| compound | case | theory | remark | result |
|---|---|---|---|---|
| substrate-free ZrO$_{2}$ film with a thickness of 4 cation layers, cut parallel to the (001) plane of the polar Pca21 crystal | polar axis c, bare, faces named by its polarization as cut | one-shot HSE06 on r2SCAN+rVV10 orbitals and geometries | not checked against measurements; the film left that phase as it relaxed, and what it became depends on the search; the k-mesh can miss a band edge | IP of the P+ surface 8.13 eV; ionization potential of the negatively polarized surface 8.13 eV; E$_{vac}$ − E$_{CBM}$ at the positive polar face 2.94 eV; P− surface electron affinity 2.94 eV; calculated band-gap energy (counting any surface states) 5.19 eV |
| free-standing HfO$_{2}$ slab (parent phase: monoclinic P21/c, orientation: ($\bar{1}$11), cation layers: 6) | bare, doped with 2 N for O and 1 O vacancy per 44 Å² cell, dopants in the middle layers | r2SCAN+rVV10 | not checked against measurements; the k-mesh can miss a band edge | ionization energy (IE) on the side with the higher vacuum energy 6.86 eV; E$_{vac}$ − E$_{VBM}$ at the surface with the lower E$_{vac}$ 6.56 eV; EA (higher-vacuum-level surface) 3.75 eV; χ (surface with lower E$_{vac}$) 3.45 eV; calculated band-gap energy (counting any surface states) 3.11 eV |
| a free-standing (111) film of 5 cation layers cut from non-polar orthorhombic (Pbcn) Hf0.5Zr0.5O2 | indexed on a 4.9 × 5.7 × 5.2 Å cell, Hf and Zr in alternate planes, at +3% biaxial strain, bare | r2SCAN+rVV10 | the same calculation in HSE06 missed its lab check; it may have no barrier to the lower form; only metastable; the k-mesh can miss a band edge | ionisation potential from the bulk valence band maximum at the positively polarised face 7.42 eV; ionisation potential from the bulk valence band maximum at the negatively polarised face 7.51 eV |